DFT results

At the ωB97M-V//r2SCAN+rVV10 level, the reaction HfCl4 → HfCl3* + Cl* at a full inhibitor layer of butanethiol (bound by BuSH + OH* → C4H9S* + H2O; 3.3 per nm²), less one molecule per cell, on non-crystalline HfO2 with 6.7 surface OH groups per square nanometer (surface cell area 1.19 nm²) (remark: not checked against measurements; one patch of a glass that a learned potential made) shows an ETS − E(separated reactants) of -1.22 eV, a barrier height measured from the adsorbed state of 0.57 eV, an increase in TS energy caused by the inhibitor, relative to the uninhibited surface, each at its best site of 1.32 eV and a reaction energy with the products still adsorbed, referenced to the separated reactants of -1.49 eV.
At the PBE0-D3(BJ) on r2SCAN+rVV10 geometries level, the reaction Si-O + H2 → Si-H + H-O of one molecule with one Si-O bond in methyl-terminated OSG (SiCOH) with Me/Si = 1.0 (Si22C22O33H66 cell) (single site chosen for low product energy, bond length: 1.63 Å, attacked Si coordination: 3 O + 1 C, leaving O coordination: 2 Si, bond angle at that O: 135°) (remark: barely checked against measurements; the glass is a bond-switching model; probably about 0.2 eV too low, to judge by coupled cluster on molecules) shows a transition state energy ETS (referenced to the free gas and pristine glass) of 2.48 eV and an activation energy relative to the molecule's lowest-energy state next to the bond of 2.26 eV.
At the HSE06-D3(BJ)//r2SCAN+rVV10 level, the reaction Ru(tmm)(CO)3 → Ru(tmm)(CO)2* + CO (Ru(tmm)(CO)3 = tricarbonyl(trimethylenemethane)ruthenium) at a full inhibitor layer of acetic acid (bound by AcOH + NH2* → C2H3O2* + NH3; 4.3 per nm²) on a-Si3N4 with 4.3 NH2/nm² and 4.3 NH/nm² (surface cell area 1.16 nm²) (remark: not checked against measurements; a spectator ligand has slipped on or left its metal; from a constrained structure, not a true saddle; its edge-sharing tetrahedra may be unusually reactive; one patch of a glass that a learned potential made; the constraint may raise the top; the slab has a lower form; the true top may be higher) shows an ETS − E(separated reactants) of 1.81 eV, a barrier height measured from the adsorbed state of 2.48 eV and an increase in TS energy caused by the inhibitor, relative to the uninhibited surface, each at its best site of 0.97 eV.
According to optB88-vdW//r2SCAN+rVV10, the reaction InCp → In* + C5H5* (InCp = (cyclopentadienyl)indium) on bare Mo(110) slab (surface cell area 1.12 nm²) (remark: r2SCAN+rVV10 missed its lab check on barriers; a higher saddle may lie on the way) has an ETS − E(separated reactants) of -2.23 eV.
At the PBE0-D3(BJ) on r2SCAN+rVV10 geometries level, the reaction Si-O + HF → Si-F + H-O of one molecule with one Si-O bond in bridged organosilica glass (SiCOH) with 25% CH2 and 75% O bridges (simulated as Si32C16O48H32) (lowest located in a site search for this bond type) (remark: barely checked against measurements; the glass is a bond-switching model; probably about 0.2 eV too low, to judge by coupled cluster on molecules) shows a transition state energy ETS (referenced to the free gas and pristine glass) of 0.53 eV.
According to r2SCAN+rVV10, the reaction Hf(NMe2)4 → Hf(NMe2)3* + NMe2* (Hf(NMe2)4 = tetrakis(dimethylamido)hafnium) at a full inhibitor layer of acetylacetone (enol) (bound by Hacac → C5H7O2* + ½ H2; 2.7 per nm²), less one molecule per cell, on bare Co(0001) slab (surface cell area 1.47 nm²) (remark: not checked against measurements; an unconfirmed saddle; the inhibitors move aside, over an unknown barrier) has an ETS − E(separated reactants) of -0.46 eV and a barrier height measured from the adsorbed state of 0.27 eV.
At the r2SCAN on r2SCAN+rVV10 geometries level, the reaction P=O + NH3 → P(NH2)-OH of one molecule with one P=O bond in phosphosilicate glass (P/Si molar ratio 0.125, simulated as Si32P4O74) (reaction at one representative 1.46 Å bond, the attacked phosphorus lying 1.46, 1.55, 1.57 and 1.57 Å from its four bonded O atoms, the double-bonded oxygen joined to 1 P) (remark: barely checked against measurements; the glass is a bond-switching model; probably about 0.2 eV too low, to judge by coupled cluster on molecules) shows a transition state energy ETS (referenced to the free gas and pristine glass) of 1.69 eV.
According to rev-vdW-DF2//r2SCAN+rVV10, the reaction C-H* + RuO4 → C-(RuO4·H)* on methylated amorphous SiO2 (a model of SiOCH), with 2.8 Si-CH3 and 1.4 OH per nm² (1.45 nm² cell) (remark: r2SCAN+rVV10 missed its lab check on barriers; one patch of a glass that a learned potential made; the slab may have a lower form) has an ETS − E(separated reactants) of 0.83 eV.